With DFT-PBEsol, we obtain for LiCaBr3 (R3c, no. 161) a static permittivity of 8.7.

With r²SCAN+D3(BJ), we obtain for RbGaC2O6 (R-3, no. 148) (fixed RbAlC2O6 cell) a static permittivity of 6.4.

Calculations on 33R-SiC (R3m, no. 160) (under biaxial strain of -1% in the (11-20) plane) with DFT-PBEsol yield a static permittivity of 10.5. Experiment gives unstrained SiC (4H, P63mc) a static permittivity of 10 (300 K).

With DFT-PBEsol, we obtain for RbSc2Cl7 (Cmmm, no. 65) (under biaxial strain of -1.5% in the (001) plane) a static permittivity of 12.5.

Calculations on Cu2ZnZrSe4 (I-42m, no. 121) (under +3% shear between [001] and [100]) with DFT-PBEsol (remark: doubtful) yield a static permittivity of 13.5.

Calculations on K2NaLiZn2S4 (C222, no. 21) with DFT-r2SCAN yield a static permittivity of 11.9.

Calculations on NaBaSeF (P4/nmm, no. 129) with N12 yield a static permittivity of 12.4.

With GAM, we obtain for SrSbO2Cl (Cmcm) a static permittivity of 14.2.

With DFT-r2SCAN, we obtain for SrSnN2 (I-42d, no. 122) a static permittivity of 14.9.

Calculations on LaYO4 (P1, no. 1) (under biaxial strain of +4.5% in the (010) plane) with DFT-PBEsol yield a static permittivity of 18.2.

With DFT-PBEsol, we obtain for NaSrBi (F-43m, no. 216) (remark: doubtful) a static permittivity of 11.3.

With DFT-r2SCAN, we obtain for NaYSeTe (I212121, no. 24) (under biaxial strain of -0.8% in the (001) plane) a static permittivity of 9.1.